compound; space group; case; method; remark; common logarithm of the vacancy content per matrix atom that puts half of the Cl in Cl–vacancy complexes at 100 °C; common logarithm of the vacancy content per matrix atom that puts half of the Cl in Cl–vacancy complexes at 400 °C; common logarithm of the vacancy content per matrix atom that puts half of the Cl in Cl–vacancy complexes at 800 °C
Nb4N3; I4/mmm; Cl bound to the N vacancy, lowest-energy N site; r²SCAN; "not checked against measurements; includes the vacancy's move to another kind of site"; -11.7; -6.7; -4.4
PtAl2; Fm-3m; Cl bound to the Pt vacancy; PBEsol on rescaled r2SCAN geometries; "not checked against measurements; the lowest interstitial has a host atom off its site, which may take a high barrier to reach; in the undisturbed crystal it would dissolve less, bind to vacancies much more strongly and perhaps move faster"; -25.9; -14.4; -9.1
TaB2; P6/mmm; Cl bound to the Ta vacancy; RPBE on rescaled r2SCAN geometries; "not checked against measurements; the real crystal is probably full of vacancies, unlike this ideal one; the small cell strains the interstitial, raising its energy"; -59.9; -33.8; -21.7
W; Pm-3n; vacancy-trapped chlorine, lowest-energy W site; RPBE on rescaled r2SCAN geometries; not checked against measurements; -71.8; -40.1; -25.5
TaN; P-6m2; Cl bound to the Ta vacancy; r²SCAN; "not checked against measurements; the small cell strains the interstitial, raising its energy"; -77.6; -43.2; -27.2
RuO2; P42/mnm; Cl trapped at a vacancy of O; r²SCAN; "not checked against measurements; run without spin, though r2SCAN would give the crystal moments"; -86.4; -47.8; -29.9